Simulation summary

When the gas-phase dissociative ionization e⁻ + MeNHNH2 → NHMe⁺ (rearranged) + NH2 + 2 e⁻ (parent molecule: methylhydrazine) is calculated with ωB97M-V//ωB97X-D3(BJ), the thermochemical threshold energy at 0 K is 8.65 eV. When the surface reaction PF₂O_ads → PF₂_ads + O_ads on single-crystal Ru(0001) is calculated with rev-vdW-DF2, the O-P distance in the transition state (breaking bond) is 2.05 Å, the magnitude of the transition state's imaginary frequency (rigid slab) is 344 cm-1, the net Bader charge on the adsorbate in the transition state is -0.73 e and the zero-point correction to the forward barrier is -0.05 eV. When an O atom (bonded to 2 In and 2 Zn; 3.61 Å from the defect) at interstitial H (charge -1; as a hydroxyl; nearest metals Ga at 2.5 Å, Zn at 2.6 Å, Zn at 2.6 Å, In at 2.6 Å and Zn at 2.7 Å) in amorphous In-Ga-Zn oxide (In:Ga:Zn = 1:1:4) is calculated with r²SCAN (remark: such values missed their lab check; a learned potential made the glass; it may ionize in a larger cell; metals trap two of the electrons, and in HSE06 such forms are almost never as stable as charge +1), the quadrupole coupling C_Q of ¹⁷O is 1.86 MHz and the field-gradient asymmetry η is 0.54. We ran scalar-relativistic r2SCAN on an isolated Pd⁰–Pd⁰ atom pair (for the lowest-energy unrestricted determinant found) and found that its net number of unpaired spins (1.6 Å apart) is 0.00, its net number of unpaired spins (1.8 Å apart) is 2, its net number of unpaired spins (2 Å apart) is 2, its net number of unpaired spins (2.2 Å apart) is 2 and its net number of unpaired spins (2.4 Å apart) is 2. When a 4-atom Ag cluster on TiN(111), with a full layer of NH in the places of the next N (unreacted with the surface) is calculated with r2SCAN+rVV10 (remark: this method missed its lab check; a larger cell may hold a lower, longer shape; an idealized termination), the energy of the heaped or upright form less the flat-lying form is -0.25 eV. When the oxidation of the Ga–P bond in the GaP cluster model Ga(OH)₂(H₂O)-PH₂ by HO₂⁻ in water (3 additional explicit water molecules, 1 M etchant, stepwise oxidation) is calculated with ωB97M-V/SMD//B3LYP-D4 (remark: this method missed its lab check; probably too high, as this functional overestimates saddles with a long O-O bond; includes the metal's uptake of water; the metal may hold too few waters), the electronic energy of the first transition state relative to the separated reactants (P-O forms and O-O breaks) is 0.7 kJ/mol. We ran r2SCAN+rVV10 on a t-ZrO₂ (100) slab in vacuum (P42/nmc, 8 cation layers) (indexed with a = 3.6 Å, b = 3.6 Å, c = 5.2 Å, coverage of 5 H₂O per 37 Å² on each surface) (remark: not checked against measurements) and found that its surface stress along the cell's 5.20 Å edge (positive if tensile) is -0.92 N/m, its surface stress perpendicular to the cell's 5.20 Å edge (positive if tensile) is -2.08 N/m and its magnitude of the shear surface stress along the cell's 5.20 Å edge is 0.29 N/m. We ran transition-state theory with Eckart tunneling on ωB97M-V//ωB97X-D3(BJ) on the gas-phase abstraction Rh(acac)(cod) + H → Rh(CH3C(O)CHC(CH2)O)(cod) + H2 (acac: acetylacetonate, cod: 1,5-cyclooctadiene) (remark: not checked against measurements) and found that its log10 of the reaction probability per collision (100 °C, high-pressure limit) is -6.1, its log10 of the reaction probability per collision (200 °C, high-pressure limit) is -5.4, its log10 of the reaction probability per collision (300 °C, high-pressure limit) is -4.8 and its log10 of the reaction probability per collision (400 °C, high-pressure limit) is -4.4. When Pca2₁ Hf₀.₅Zr₀.₅O₂ with 6.25% Ti on the cation sites ((001) film with εxx = εyy = -1% in the film plane, one Hf₁₅Zr₁₅Ti₂O₆₄ SQS supercell, all polar units switched together via the tetragonal phase) is calculated with r2SCAN+rVV10 (remark: this method missed its lab check; real films switch at far lower fields), the intrinsic coercive field from the path's steepest slope (forward) is 12.0 MV/cm and the intrinsic coercive field from the path's steepest slope (backward) is 17.0 MV/cm. When the reaction cyclo[CH(SiH3)CHCHCHCH]* → cyclo[CH(SiH2)CHCHCHCH]* + H* on Si-terminated TiSi(210) (axes b < c < a) is calculated with optB88-vdW//rev-vdW-DF2 (remark: the same calculation in rev-vdW-DF2 missed its lab check), the activation barrier from the adsorbed reactant is 0.25 eV and the energy of the transition state relative to the gas-phase reactant is -1.38 eV. When the gas-phase reaction TeH(NiPr2) → Te + HNiPr2 is calculated with transition-state theory on ωB97M(2)//PBE0-D3(BJ) (remark: not checked against measurements; the products need a change of spin), the log10 of the high-pressure rate constant in s⁻¹ (200 °C) is -1.8, the log10 of the high-pressure rate constant in s⁻¹ (300 °C) is 0.8 and the log10 of the high-pressure rate constant in s⁻¹ (400 °C) is 2.6. We ran binary-encounter-Bethe (BEB) theory on Hartree-Fock orbitals with an ωB97M-V threshold on gaseous ScEtCl2 (name: dichloro(ethyl)scandium) (remark: not checked against measurements; Hartree-Fock's electronic state may differ from DFT's) and found that its electron-impact ionization rate coefficient (Maxwellian electrons, kT = 2 eV) is 3.3e-16 m³/s, its electron-impact ionization rate coefficient (Maxwellian electrons, kT = 3 eV) is 2.9e-15 m³/s, its electron-impact ionization rate coefficient (Maxwellian electrons, kT = 5 eV) is 2e-14 m³/s and its electron-impact ionization rate coefficient (Maxwellian electrons, kT = 10 eV) is 1e-13 m³/s.